HgZr (P4/mmm), hafnium-for-zirconium substitution (Hf$_\text{Zr}$), 1/16 substitution by PBEsol → substitution energy E$_{sub}$ 0.27 eV